Computed values

Calculations on gaseous BH3(OMe2) (name: (dimethyl ether)trihydridoboron) with binary-encounter-Bethe (BEB) theory on Hartree-Fock orbitals with an ωB97M-V threshold (remark: not checked against measurements) yield a maximum total electron-impact ionization cross section of 10.1 Å² and an electron energy E_max at peak ionization cross section of 76 eV.
With DFT-HSE06, we obtain for Ti in an interstitial position in monoclinic HfO2 a nearest-neighbor Ti-O distance (charge state -2) of 2.07 Å.